Calculations on perovskite AgNbO3 (stress-free, space group P21/c, pseudocubic axes a ≤ b ≤ c) with DFT-LDA (remark: the same calculation in PBEsol on the r2SCAN+rVV10 structure missed its lab check) yield an optical permittivity along a of 7.77, an optical permittivity along b of 7.77 and an optical permittivity along c of 7.38.

With DFT (PBEsol), we obtain for perovskite SrTiO3 with 1 Mg and 2 Nb both substituting for Ti per 8 formula units (lowest arrangement found, stress-free, space group P1, pseudocubic axes a ≤ b ≤ c) (remark: the same calculation in PBEsol on the r2SCAN+rVV10 structure missed its lab check; its symmetry isn't settled) an optical permittivity along a of 5.67, an optical permittivity along b of 5.65 and an optical permittivity along c of 5.58.

Calculations on anatase-type TiO2 with 2 substitutional W and 1 vacancy, all on the Ti sublattice, per 8-formula-unit cell (lowest arrangement found, stress-free, space group P2, the ideal anatase cell's axes a ≤ b) with DFT (PBEsol) (remark: the same calculation in PBEsol on the r2SCAN+rVV10 structure missed its lab check) yield an optical permittivity along a of 6.09, an optical permittivity along b of 6.09 and an optical permittivity along c of 5.57.

Calculations on a rutile cell of 8 TiO2 formula units with 2 Ti replaced with Al and 1 O atom removed (lowest arrangement found, (101) film at +1% biaxial strain, space group P1, the ideal rutile cell's axes) with DFT-LDA (remark: the same calculation in PBEsol on the r2SCAN+rVV10 structure missed its lab check) yield an optical permittivity along a of 5.55, an optical permittivity along b of 5.58 and an optical permittivity along c of 6.53.

Calculations on perovskite CaTiO3 with 1 Nb for Ti and 1 N for O in 8 formula units (lowest arrangement found, stress-free, space group P1, pseudocubic axes a ≤ b ≤ c) with PBEsol on r2SCAN+rVV10 geometries (remark: this method missed its lab check) yield an optical permittivity along a of 6.20, an optical permittivity along b of 6.21 and an optical permittivity along c of 6.47.

With r2SCAN+rVV10, we obtain for Ruddlesden-Popper Sr3Ti2O7 with 2 Ti replaced by Hf per 2 formula units (lowest arrangement found, stress-free, space group Cc, the ideal Ruddlesden-Popper cell's axes a ≤ b) (remark: not checked against measurements; from finite fields, so perhaps 2-3% low) an optical permittivity along a of 4.32, an optical permittivity along b of 4.32 and an optical permittivity along c of 4.31.

With DFT (PBEsol), we obtain for anatase TiO2 with 1 Pb for Ti and 1 O vacancy in 16 formula units (lowest arrangement found, stress-free, space group Pm, the ideal anatase cell's axes a ≤ b) (remark: the same calculation in PBEsol on the r2SCAN+rVV10 structure missed its lab check) an optical permittivity along a of 6.57, an optical permittivity along b of 6.77 and an optical permittivity along c of 6.19.

Calculations on anatase TiO2 with 2 Nd for Ti and 1 O vacancy in 12 formula units (lowest arrangement found, stress-free, space group P1, the ideal anatase cell's axes a ≤ b) with PBEsol on r2SCAN+rVV10 geometries (remark: this method missed its lab check; the anatase cell is partly reconstructed) yield an optical permittivity along a of 5.60, an optical permittivity along b of 5.73 and an optical permittivity along c of 5.37.